DFT results

Task: estimate the r²SCAN result for the Σ9 (221)[11̄0] symmetric tilt boundary in fcc Cu.
Answer: radius of the largest sphere that contains no nucleus 1.96 Å